r2SCAN on r2SCAN+rVV10 geometries gives a surface Mo atom (bonded to H and 10 Mo; level with the adsorbate-free surface's top heavy atom; one of 3 alike) beside reacted HI (split into I (on Mo) and H (on Mo)) on adsorbate-free Mo (110) facet (surface concentration Γ = 0.89 nm⁻²) (remark: other products may be lower) a ground-state q_Bader(Mo) of 0.08 e and a Bader charge on Mo in the core-hole state, including the charge of the hole of -0.35 e.